Calculated properties

| crystal | symmetry | theory | formation energy from the elements [eV per atom] |
|---|---|---|---|
| OsMn$_{4}$Ta | F$\bar{4}$3m, no. 216 | r²SCAN+rVV10 | 0.08 |
| GaZnTi | P$\bar{6}$m2, no. 187 | LDA | -0.39 |
| Mo$_{5}$Nb$_{2}$Ti | I4/mmm, no. 139 | HSE | -0.09 |
| Fe3Se | Cmcm | r²SCAN+rVV10 | 0.09 |